Calculated properties

With rMS-RPBEl, we obtain for Cu2Ge (space group P4/nmm) (remark: doubtful: it includes the strain energy of another functional's geometry) an E_form of 0.01 eV atom⁻¹.